rhombohedral HfSnN2 (hafnium tin nitride) [#160]
functional: r²SCAN+rVV10
enthalpy of formation: -0.84 eV per atom

CuSc15O16(SeO3)8 [P1]
functional: r²SCAN
enthalpy of formation: -2.61 eV per atom